First-principles data

orthorhombic Fe$_4$Pd$_2$Pt$_3$ [Fmm2, No. 42] by r²SCAN+rVV10 (remark: doubtful: the cells may differ in a second way, such as a distortion that only some of them made, so their differences needn't come from the stated change) => maximum local spin moment 3.296 Bohr magnetons
monoclinic DyTaO$_4$ [P2/c, No. 13], (010) surface, film thickness 5.4 Å by r2SCAN meta-GGA (remark: not the ground state) => maximum local spin moment 4.884 Bohr magnetons
monoclinic SbVO$_4$ [P2$_1$/c, No. 14] by HSE06 hybrid DFT (remark: not the ground state) => maximum local spin moment 1.633 Bohr magnetons
monoclinic SrIrCuO$_5$ [C2/c, No. 15] by HSE06 hybrid DFT => maximum local spin moment 0.720 Bohr magnetons